Simulation summary

compound, space group, case, theory, result, experimental value
(0001)-oriented Bi2Pb2Te5 surface, "P-3m1, No. 164", "same orientation, cut at a different position", r2SCAN+rVV10, surface energy 0.24 J/m^2, -
YLa3Se6, "R-3, No. 148", -, r²SCAN, magnetic moment 0.00 μB/atom, -
SnAl16Cu16Te15S16, "P1, No. 1", spin-paired calculation, B3LYP, mass per unit volume 4.32 g/cm3, -
NaRbCsPO4, "P2_13, No. 198", -, r²SCAN, formation energy per atom -2.34 eV per atom, -
K2Si2O5, Cmme, -, r²SCAN, mass per unit volume 2.31 g/cm3; energy above the convex hull of competing phases 29 meV/atom; E_coh 5.51 eV per atom, K2Si2O5 (phase not stated): density = 2.5 g/cm³
(11-2)-oriented Y2O5C surface, "C2/c, No. 15", -, r²SCAN, surface energy 1.14 J/m^2, -
CrInO3, "R-3, No. 148", -, r²SCAN, magnetic moment 0.00 μB/atom, -
ordered Sn0.125Si0.875, "I-42m, No. 121", -, HSE06, theoretical VBM–CBM gap 0.99 eV, -